[HSE06 hybrid DFT] lithium tetrabromogallate (LiGaBr₄) (#14), (001) slab, Br-terminated, with Br and Li beneath, from the bulk band edges: electron affinity (EA) = 3.14 eV
[r2SCAN+rVV10] C₁₄H₁₂CdN₈S₂ (#2), (010) slab, H-terminated, with H and C beneath, from the bulk band edges: electron affinity (EA) = 3.75 eV